DFT results

According to DFT-LDA, tetragonal GeBiSbTe4 (I-4m2, #119) (remark: doubtful: it includes the strain energy of another functional's geometry) has a formation energy per atom of 0.0 eV atom⁻¹.